Simulation summary

At the DFT (r2SCAN) level, In3Al3AsSb5 in Pmm2 shows a lattice constant a of 4.436 Å, a lattice constant b of 4.451 Å, a lattice constant c of 18.83 Å, a density of 4.954 g/cm³, a mean distance to the nearest neighbour of 2.680 Å and a shortest distance from Sb to its first shell of neighbours of 2.674 Å.
At the DFT (r2SCAN) level, TiHfCN in P4/mmm shows a lattice constant a of 3.174 Å, a lattice constant c of 4.393 Å, a density of 9.470 g/cm³, a mean distance to the nearest neighbour of 2.197 Å, a shortest distance from Hf to its first shell of neighbours of 2.197 Å and a longest distance from Hf to its first shell of neighbours of 2.244 Å.